Simulation summary

Task: estimate the ωB97X-D3(BJ) result for the gas-phase silylation MoO2(acac)2 + Si2H6 → MoO2(SiH3)(acac) + SiH3OC(CH3)(CHC(CH3)(O)) (acac: acetylacetonate).
Answer: singlet TS entropy relative to isolated reactants (T = 298 K, p = 1 bar) -193.7 J/(mol K) and change in zero-point energy on going from the free reactants to the singlet transition state 9.8 kJ mol⁻¹

Task: estimate the transition-state theory on PBE0-D3(BJ) result for the gas-phase reaction PH2(tBu) + H2O → PH2(OH) + isobutane (remark: not checked against measurements; the barrier from the reactants' complex may be much higher).
Answer: base-10 logarithm of the per-molecule reaction rate in s⁻¹ at 200 °C and p(co-reactant) = 100 Pa -29.1, base-10 logarithm of the per-molecule reaction rate in s⁻¹ at 300 °C and p(co-reactant) = 100 Pa -23.5 and base-10 logarithm of the per-molecule reaction rate in s⁻¹ at 400 °C and p(co-reactant) = 100 Pa -19.6

Task: estimate the r²SCAN result for a regular O atom near the interface of amorphous Al2O3 on β-Ga2O3(-201) (5.4 Å into the amorphous Al2O3 from interface 2, total charge +1, reaction: O-H → H on another O, sought towards the channel's middle) (remark: one path at one site in one model; the reactants have a lower arrangement; the products have a lower arrangement; only H's modes are counted; not checked against measurements).
Answer: vibrational zero-point term in the forward activation barrier for ¹H -0.132 eV, ZPE correction to Ea,fwd with D in place of H -0.093 eV, ΔZPE‡_rev (H) -0.140 eV, zero-point vibrational energy correction to the reverse activation barrier, deuterium isotope -0.099 eV, ZPE(final state) − ZPE(initial state), H isotope 0.008 eV and change in reaction energy due to zero-point energy, deuterated 0.006 eV

Task: estimate the r2SCAN on r2SCAN+rVV10 geometries result for a Hf atom (in C6H17HfN2Se; bonded to 2 N and Se, and to 2 O of the surface) of the adsorbed product of the step O-Hf(NEtMe)3* + H2Se → O-Hf(NEtMe)2(SeH)* + HNEtMe (earlier: Hf(NEtMe)4 binds at O-H and loses NEtMe as HNEtMe) on α-cristobalite SiO2(101) with 4.9 single silanols per nm² (coverage 0.61 per nm²) (remark: the product may have lower forms).
Answer: ground-state Bader charge of Hf 2.35 e, Bader charge on core-ionised Hf, counting the hole's positive charge 2.33 e and Bader electrons gained by the adsorbate upon core-hole creation (overestimates the charge transfer) 0.21

Task: estimate the transition-state theory on optB88-vdW//r2SCAN+rVV10 result for MoOF4 adsorbed on a full inhibitor layer of acetylacetone (enol) (bound by Hacac → C5H7O2* + ½ H2; 3.3 per nm²) on bare Mo(110) (1.54 nm² cell, gas at 10 Pa) (remark: not checked against measurements; each molecule is taken to wait as the bound ion; the adsorbed precursor is ionized, so this holds only at about one per cell; with estimated vibrations).
Answer: log10(equilibrium coverage) of the molecularly adsorbed species at 400 °C, as a fraction of sites and with reactions neglected -3.3

Q: What does r²SCAN give for interfacial C in the Ir(111)/N-TaN(0001) coincidence interface (N-terminated TaN, WC structure type) (one solute atom per 1.02 nm², matched at 16:13 surface cells, rotated by 13.9°, TaN strained by 2.7% and 2.7%) (remark: this method missed its lab check; an idealized interface, with no sites tried inside the TaN; the fracture surfaces are metastable)?
A: The change in Griffith work of interfacial separation per solute atom (Rice-Wang, negative if embrittling), solute on the iridium fracture surface is -0.99 eV and the change in work of separation per unit area (solute on the Ir fracture surface) is -0.15 J/m^2.

Q: What does ωB97M-V//ωB97X-D3(BJ) give for the gas-phase dissociation As(iPr)Cl2⁺ → AsCl2⁺ + iPr (remark: not checked against measurements)?
A: The dissociation energy D_0 is 2.07 eV.

Task: estimate the r2SCAN+rVV10 result for polar orthorhombic (Pca2_1) Hf0.5Zr0.5O2, La on 6.25% of cation sites, Ge on 3.12% of cation sites, compensating O vacancies on 1.56% of O sites (stress-free, one quasi-random Zr15Hf14La2GeO63 cell, uniform polarization reversal with oxygen crossing the cation planes, through Pbcm) (remark: not checked against measurements).
Answer: energy barrier to polarisation reversal, ΔEb 138.4 meV per formula unit, energy offset of the reversed-polarization state from the starting state, without dopant migration 32.2 meV per formula unit and ferroelectric polarization Ps along c, half of the total reversal 2P_s 69.5 μC/cm²

Q: What does r2SCAN+rVV10 give for a C atom (bonded to 3 H and C; one of 4 alike) of intact adsorbed Hf(NEtMe)4 on hydroxylated m-HfO2(-111) slab with 2.3 singly coordinated and 2.3 bridge-bonded OH groups per nm² of surface (coverage 0.76 per nm²)?
A: The C–H bond length is 1.09 Å, the length of the C–C bond is 1.52 Å and the height h above the top non-H atom of the adsorbate-free slab is 2.7 Å.

Q: What does B3LYP-D4/C-PCM give for the aqueous cleavage of the Si-C bond of Si(OSiH3)2(OH)-CH3 (a cluster model of a low-k organosilicate) by OH⁻ (3 further explicit waters, etchant at 1 mol/L, associative path) (remark: this method missed its lab check)?
A: The Gibbs free energy rise ΔG (25 °C, between the two barrier-defining points of ωB97M-V) is 167.5 kJ mol⁻¹.

Q: What does rev-vdW-DF2 give for the bond scission of adsorbed SiCl2N(CH3)2 that gives N(CH3)2* and SiCl2* on the Si-terminated (111) surface of CoSi2 (remark: not checked against measurements)?
A: The reaction energy for separately adsorbed reactants and products is 0.39 eV.

Q: What does r2SCAN + SOC + Boltzmann transport with a constant relaxation time give for Sc2Ni2Sn (space group P4/mbm) (r2SCAN structure) (remark: the same calculation in r2SCAN missed its lab check on Hall coefficients for a constant mean free path; the mean Hall coefficient's sign depends on the scattering that is assumed; so anisotropic that a polycrystal's value can lie far from the mean)?
A: The ordinary Hall effect (OHE) coefficient in a weak a-axis magnetic field at 295 K (negative for electrons) is 1.79 ×10⁻¹⁰ m³/C, the low-field ordinary RH (295 K, H ∥ c) is -2.79 ×10⁻¹⁰ m³/C and the ordinary ⟨RH⟩ (295 K, B → 0, orientation average) is 0.264 ×10⁻¹⁰ m³/C.